{"compound": "amorphous In-Zn oxide (In:Zn = 1:2)", "system": "O atom (of those within 4 Å) whose 1s level changes most at an O vacancy (charge +2)", "method": "r2SCAN with half a core hole", "remark": "such values missed their lab check; a learned potential made the glass; some sites aren't minima in HSE06; some sites include a lasting rearrangement of the glass", "first-moment (centroid) shift ΔE of the O K-edge absorption versus the same atom in the defect-free host, mean for the 10 sites coordinated to 1 In and 3 Zn [eV]": -0.24, "shift of the O K-edge absorption centroid relative to the same atom without the defect, mean over the 5 sites bonded to 4 Zn [eV]": -0.19}
{"compound": "amorphous In-Ga oxide (In:Ga = 1:2)", "system": "O atom (of those within 4 Å) whose 1s level changes most at an O vacancy (charge +2)", "method": "LAK with a full core hole on r2SCAN geometries", "remark": "such values missed their lab check; a learned potential made the glass; some sites include a lasting rearrangement of the glass", "first-moment (centroid) shift ΔE of the O K-edge absorption versus the same atom in the defect-free host, mean for the 6 sites coordinated to 2 In and 2 Ga [eV]": -0.24, "first-moment (centroid) shift ΔE of the O K-edge absorption versus the same atom in the defect-free host, mean for the 16 sites coordinated to 1 In and 2 Ga [eV]": -0.15}